{"formula": "m-ZrO2(-111)-supported Co_5 cluster (bare support)", "case": "lowest-energy 3D or upright configuration", "xc": "r2SCAN+rVV10", "shortest Co-Co bond length in the cluster [Å]": 2.20, "distance to the nearest surface O atom [Å]": 1.91, "cluster charge by Bader (QTAIM) partitioning [e]": 0.61, "sum of the Hirshfeld spin moments of the cluster atoms [Bohr magnetons]": 9.2, "adhesion energy from a single-point free-cluster reference at the supported geometry (positive if bound) [eV]": 6.15}
{"formula": "3-atom Co cluster on bare CoSi2(111), ending in a Si-Co-Si trilayer", "case": "most stable flat-lying geometry", "xc": "r2SCAN+rVV10", "remark": "the flat form isn't level", "shortest Co-Co bond length in the cluster [Å]": 2.39, "distance to the nearest surface Si atom [Å]": 2.25, "cluster charge by Bader (QTAIM) partitioning [e]": -0.12, "sum of the Hirshfeld spin moments of the cluster atoms [Bohr magnetons]": 5.0, "adhesion energy from a single-point free-cluster reference at the supported geometry (positive if bound) [eV]": 11.16}